First-principles data

When CsBr (Pm-3m) is measured, the density is 4.4322 g/cm³ (300 K) and the cohesive energy is 3.05 eV per atom (from formation heats). With r²SCAN, we obtain for CsCl-type cesium bromide (Pm$\bar{3}$m, No. 221) a ρ of 4.37 g cm⁻³ and an atomization energy per atom of 3.03 eV per atom.
Calculations on AcF$_{6}$Li$_{2}$Rb (Fm$\bar{3}$m, No. 225) (ISPIN = 1) with r²SCAN yield a ρ of 6.13 g cm⁻³ and an atomization energy per atom of 4.90 eV per atom.
With r²SCAN+rVV10, we obtain for SrSbBr2F5 (P-1) a ρ of 4.19 g cm⁻³, a decomposition energy (negative if stable) of 84 meV atom⁻¹ and an atomization energy per atom of 3.84 eV per atom.
Calculations on AgBaCuGeS$_{4}$ (I$\bar{4}$, No. 82) with r²SCAN yield a ρ of 4.70 g cm⁻³ and an atomization energy per atom of 4.00 eV per atom.
With r²SCAN, we obtain for MgN$_{2}$Zr (R$\bar{3}$m, No. 166) a ρ of 5.20 g cm⁻³, a decomposition energy (negative if stable) of 11 meV atom⁻¹ and an atomization energy per atom of 5.84 eV per atom.
Calculations on HfO$_{4}$Th (C2/c, No. 15) with r²SCAN yield a ρ of 9.68 g cm⁻³, a decomposition energy (negative if stable) of 52 meV atom⁻¹ and an atomization energy per atom of 7.89 eV per atom.
Calculations on Ni$_{2}$Sb$_{2}$Y (P4/nmm, No. 129) with r²SCAN yield a ρ of 7.79 g cm⁻³, a decomposition energy (negative if stable) of 93 meV atom⁻¹, an atomization energy per atom of 4.31 eV per atom and a Fermi-level density of states of 0.39 per eV per atom.
Experiment gives CaCN2 (R-3m) a density of 2.29 g/cm³ (hexagonal, 298 K). Calculations on calcium cyanamide (CaCN$_{2}$) (R$\bar{3}$m, No. 166) with r²SCAN yield a ρ of 2.30 g cm⁻³ and an atomization energy per atom of 5.84 eV per atom.
With r²SCAN+rVV10, we obtain for Rb2AuBi (Cmcm) a ρ of 6.28 g cm⁻³, a decomposition energy (negative if stable) of -28 meV atom⁻¹ and an atomization energy per atom of 2.49 eV per atom.
Experimentally, Au2S (Pn-3m) has a density of 11 g/cm³ (cubic, 298 K). Calculations on Au2S (Pn-3m) with r²SCAN yield a ρ of 9.62 g cm⁻³, a decomposition energy (negative if stable) of -37 meV atom⁻¹ and an atomization energy per atom of 3.38 eV per atom.
With r²SCAN+rVV10, we obtain for C$_{4}$I$_{8}$OY$_{9}$ (Pmmn, No. 59) a ρ of 5.18 g cm⁻³, a decomposition energy (negative if stable) of -2 meV atom⁻¹, an atomization energy per atom of 5.27 eV per atom and a Fermi-level density of states of 0.23 per eV per atom.
With r²SCAN, we obtain for MnPSi (Cmce, No. 64) a ρ of 5.19 g cm⁻³, a decomposition energy (negative if stable) of 146 meV atom⁻¹ and an atomization energy per atom of 3.99 eV per atom.
Calculations on AlZn$_{7}$ (R$\bar{3}$m, No. 166) with r²SCAN yield a ρ of 6.88 g cm⁻³, an atomization energy per atom of 1.69 eV per atom and a Fermi-level density of states of 0.268 per eV per atom.
When Ti2O3 (hexagonal, R-3c) is measured, the density is 4.6 g/cm³ (theoretical density). With GGA-PBEsol, we obtain for titanium sesquioxide (Ti$_{2}$O$_{3}$) (Pbcn, No. 60) a ρ of 4.82 g cm⁻³ and a Fermi-level density of states of 0.59 per eV per atom.
Calculations on IrOsSc$_{2}$ (Fm$\bar{3}$m, No. 225) with r²SCAN yield a ρ of 11.92 g cm⁻³, a decomposition energy (negative if stable) of 15 meV atom⁻¹, an atomization energy per atom of 6.60 eV per atom and a Fermi-level density of states of 0.47 per eV per atom.
With GGA-PBE, we obtain for ReOsB4 (P-6m2) a ρ of 12.74 g cm⁻³, a decomposition energy (negative if stable) of -26 meV atom⁻¹, an atomization energy per atom of 7.22 eV per atom and a Fermi-level density of states of 0.15 per eV per atom.
Calculations on Ga$_{3}$Li (P6$_{3}$/mmc, No. 194) with r²SCAN yield a ρ of 5.51 g cm⁻³, an atomization energy per atom of 2.66 eV per atom and a Fermi-level density of states of 0.349 per eV per atom.
Calculations on HfTiNBr2 (P3m1) with r²SCAN yield a ρ of 7.10 g cm⁻³, a decomposition energy (negative if stable) of 114 meV atom⁻¹, an atomization energy per atom of 5.22 eV per atom and a Fermi-level density of states of 0.34 per eV per atom.
Calculations on BiSeY (P4/nmm, No. 129) with rev-vdW-DF2 yield a ρ of 7.77 g cm⁻³ and a Fermi-level density of states of 0.08 per eV per atom.
In experiments on YSF (P4/nmm), the density is 4.79 g/cm³ (tetragonal PbFCl type, X-ray density). Calculations on tetragonal yttrium sulfide fluoride with optB86b-vdW yield a ρ of 4.82 g cm⁻³ and a decomposition energy (negative if stable) of -34 meV atom⁻¹.
Calculations on K$_{2}$LiPb$_{6}$ (P$\bar{3}$m1, No. 164) with r²SCAN yield a ρ of 7.52 g cm⁻³, a decomposition energy (negative if stable) of 21 meV atom⁻¹, an atomization energy per atom of 2.49 eV per atom and a Fermi-level density of states of 0.20 per eV per atom.
With r²SCAN, we obtain for Ba$_{2}$MgMoO$_{6}$ (Fm$\bar{3}$m, No. 225) a ρ of 6.14 g cm⁻³ and an atomization energy per atom of 5.74 eV per atom.
With r²SCAN+rVV10, we obtain for zirconium nitride fluoride (ZrNF) (P2$_{1}$/c, No. 14) a ρ of 5.47 g cm⁻³, a decomposition energy (negative if stable) of -89 meV atom⁻¹ and an atomization energy per atom of 6.78 eV per atom.
Calculations on NaMgPb (P-62m) with r²SCAN yield a ρ of 5.41 g cm⁻³, a decomposition energy (negative if stable) of 19 meV atom⁻¹, an atomization energy per atom of 2.09 eV per atom and a Fermi-level density of states of 0.24 per eV per atom.
Calculations on KAuMoO4 (C2/c) with r²SCAN+rVV10 yield a ρ of 5.13 g cm⁻³, a decomposition energy (negative if stable) of 114 meV atom⁻¹ and an atomization energy per atom of 4.86 eV per atom.
Calculations on NiZn (I4$_{1}$/amd, No. 141) with r²SCAN yield a ρ of 8.84 g cm⁻³, a decomposition energy (negative if stable) of 95 meV atom⁻¹, an atomization energy per atom of 3.22 eV per atom and a Fermi-level density of states of 0.51 per eV per atom.
Calculations on AlCu$_{5}$ (Pmmn, No. 59) with r²SCAN yield a ρ of 8.05 g cm⁻³, a decomposition energy (negative if stable) of 1 meV atom⁻¹, an atomization energy per atom of 3.98 eV per atom and a Fermi-level density of states of 0.28 per eV per atom.
In experiments on C2CaNa2O6 (nyerereite, Cmc21), the density is 2.54 g/cm³ (specific gravity). With r²SCAN, we obtain for C$_{2}$CaNa$_{2}$O$_{6}$ (R$\bar{3}$, No. 148) a ρ of 2.61 g cm⁻³, a decomposition energy (negative if stable) of 14 meV atom⁻¹ and an atomization energy per atom of 5.45 eV per atom.
Calculations on Cu$_{4}$Lu$_{5}$Y (P4/mmm, No. 123) with r²SCAN yield a ρ of 9.42 g cm⁻³, a decomposition energy (negative if stable) of 26 meV atom⁻¹, an atomization energy per atom of 4.33 eV per atom and a Fermi-level density of states of 0.67 per eV per atom.
With r²SCAN, we obtain for RbAu3Ga2 (Pnma) a ρ of 10.17 g cm⁻³, a decomposition energy (negative if stable) of -22 meV atom⁻¹, an atomization energy per atom of 3.14 eV per atom and a Fermi-level density of states of 0.28 per eV per atom.
When La2O3 (P-3m1) is measured, the density is 6.57 g/cm³ (hexagonal, theoretical density) and the cohesive energy is 6.98 eV per atom (atomization enthalpy at 298 K, from measured heats, thermochemical cycle). With r²SCAN, we obtain for hexagonal lanthanum(III) oxide (P$\bar{3}$m1, No. 164) a ρ of 6.58 g cm⁻³, a decomposition energy (negative if stable) of -448 meV atom⁻¹ and an atomization energy per atom of 6.96 eV per atom.
With optB86b-vdW, we obtain for ilmenite-type O$_{3}$SnTi (R$\bar{3}$, No. 148) a ρ of 4.62 g cm⁻³.